Crystal; System; Theory; Remark; ¹¹⁵In NQCC (C_Q) [MHz]
amorphous In-Ga-Zn oxide (In:Ga:Zn = 3:1:2); "In atom (bonded to 5 O; 2.41 Å from the defect) at an O vacancy (charge +2; the missing O was bonded to 4 In; nearest metals In at 2.0 Å, In at 2.3 Å, In at 2.4 Å, In at 2.4 Å and Ga at 3.3 Å)"; LAK on r²SCAN geometries; "such values missed their lab check, which had only other elements; a learned potential made the glass; includes a lasting rearrangement of the glass"; 211